First-principles data

1. S_Si near the interface of HfO2/SiO2 on Si0.75Ge0.25(001) strained to the lattice constant of Si, interface 1 (upper (001) face of Si0.75Ge0.25 under SiO2), 2.5 Å into Si0.75Ge0.25: r2SCAN (remark: one site in one model; shallow levels aren't counted; includes a wider rearrangement of the stack) stable charge with the Fermi level at the VBM of Si0.75Ge0.25 1 e, stable charge with the Fermi level at the CBM of Si0.75Ge0.25 0.00 e
2. interstitial H near the interface of SiO2 on relaxed Si0.75Ge0.25(001), d = 0.2 Å from interface 1 into Si0.75Ge0.25, q = +1: 2 Si neighbours, q = -1: 1 Si neighbours: HSE06 (remark: one site in one model; shallow levels aren't counted; its depth differs with its charge) stable charge with the Fermi level at the VBM of Si0.75Ge0.25 1 e, stable charge with the Fermi level at the CBM of Si0.75Ge0.25 -1 e
3. Se on Si's site near the interface of pseudomorphic Si0.75Ge0.25 on Si(001), Δz = 2.0 Å into Si from interface 1, site with coordination 4 (all Si): HISS (remark: one site in one model; shallow levels aren't counted) stable charge with the Fermi level at the VBM of Si0.75Ge0.25 2 e, stable charge with the Fermi level at the CBM of Si0.75Ge0.25 0.00 e